DFT results

CsK2Cr3Te6 in C2/m, spins ferromagnetic by r2SCAN -> largest spin moment on one atom 3.395 μB
anti-ThCr2Si2-type Dy₂BiO₂, pressurized to 2.5 GPa by EV93 -> largest spin moment on one atom 4.728 μB
Be₂IrZnO₆ in #148 by r2SCAN -> largest spin moment on one atom 1.512 μB
cubic SrVO3 in Pm-3m, +6.75% shear strain between [110] and [001] by HSE06 -> largest spin moment on one atom 0.847 μB
EuHCl in #129, +1% [110] uniaxial strain, lateral dimensions fixed by PBEsol+U -> largest spin moment on one atom 6.780 μB
Sr2Mn2OSe2F2 in I4/mmm, spins ferromagnetic by HSE06 -> largest spin moment on one atom 4.470 μB
MgMnMo₂O₈ in #3 by mTASK -> largest spin moment on one atom 4.611 μB
MnFe₂Al in #139 by optB86b-vdW -> largest spin moment on one atom 2.153 μB